DFT results

At the PBEsol+SOC level, Zr<sub>4</sub>CoPd (space group P4/mmm, #123) shows a magnetic moment of 0.09 μB per atom.
At the rev-vdW-DF2 level, rock-salt AlAs (space group Fm-3m) shows a density of states within about 0.4 eV of the Fermi level of 0.391 states/eV per atom.
According to DFT-PBEsol, LiCdSBr (space group P3m1, #156) has a shear modulus (Hill average) of 11.02 GPa, a Young's modulus (Hill average) of 30.04 GPa, an elastic constant C11 of 60.90 GPa, an elastic constant C12 of 35.79 GPa and an elastic constant C13 of 24.38 GPa.
According to DFT-r2SCAN, Ti<sub>4</sub>O (space group Pm-3m, #221) (keeping the Zr<sub>4</sub>O lattice) has a density of states within about 0.2 eV of the Fermi level of 0.873 states/eV per atom, a Drude plasma energy (mean over directions) of 3.080 eV and a resistivity times mean free path, ρλ (mean over directions) of 15.10 10⁻¹⁶ Ω m².
According to DFT-r2SCAN, GdPt<sub>5</sub>Al<sub>2</sub> (space group I4/mmm, #139) has a formation energy of -1.11 eV per atom.
According to DFT (LDA), TaRuIrCu (space group Pmmm) has a computed band gap of 0.00 eV.
According to DFT-r2SCAN, NiPt<sub>2</sub>Au<sub>9</sub> (space group C2/m, #12) (ε<sub>biax</sub> = -1.5% in the (001) plane) has a volume of 16.4 Å³ per atom.
At the PET-OMat-S (machine-learned potential) level, Ag<sub>2</sub>HgGeTe<sub>4</sub> (space group I-42m, #121) shows an elastic constant C44 of 19.10 GPa, a Poisson's ratio (Hill average) of 0.349, a longitudinal speed of sound in a polycrystal of 2.949 km/s, a transverse speed of sound in a polycrystal of 1.421 km/s and an elastic Debye temperature of 147.8 K.
According to DFT-PBEsol, La<sub>5</sub>YAu<sub>4</sub>Ag<sub>2</sub> (space group I4mm, #107) has a density of states within about 0.4 eV of the Fermi level of 0.931 states/eV per atom, a shear modulus (Hill average) of 19.37 GPa, a Young's modulus (Hill average) of 53.26 GPa, an elastic constant C11 of 101.4 GPa, an elastic constant C12 of 52.26 GPa and an elastic constant C13 of 61.10 GPa.
At the DFT-r2SCAN level, ScAlN<sub>2</sub> (space group P4/mmm, #123) shows a volume of 10.1 Å³ per atom.
According to DSH, InGa<sub>2</sub>P<sub>3</sub> (space group Cmc2<sub>1</sub>, #36) (ε<sub>biax</sub> = -1.2% in the (100) plane) has a computed band gap of 2.17 eV.
At the DFT-PBEsol level, ZrWMo (space group I4mm) shows an elastic Debye temperature of 355.2 K.